Crystal, Symmetry, System, Theory, Remark, Result
Mn₄GaAlB₄, Cmmm, -, WC, -, density of states within about 0.2 eV of the Fermi level 0.603 states/eV per atom; spin polarisation near the Fermi level 21.55 %; largest spin moment on one atom 0.292 μB
TiWS3Se, P3m1, -, LDA, doubtful, density of states within about 0.2 eV of the Fermi level 0.277 states/eV per atom
C40 VSi2, P6222, +2% biaxial strain in the (0001) plane, PBEsol, -, "density of states within about 0.2 eV of the Fermi level 0.565 states/eV per atom; energy relative to the unstrained cell 12.49 meV/atom; mean in-plane stress, positive in tension 7.813 GPa"
Cu, -, -, r2SCAN, -, density of states within about 0.2 eV of the Fermi level 0.277 states/eV per atom; mean Fermi velocity 11.76 10⁵ m/s